Sr₂TiMnTe₆ in P-3m1 by DFT (PBE) → cell volume per atom 31.1 Å^3/atom